Computed values

| Crystal | Case | Theory | Remark | Segregation energy from the same defect in bulk Si (negative if bound) [eV] |
|---|---|---|---|---|
| diffusion of the pair of substitutional As and a vacancy on Si sites along the Σ3 (111)[1-10] symmetric tilt grain boundary in diamond-cubic Si | net charge 0 e | r2SCAN | not checked against measurements | -0.12 |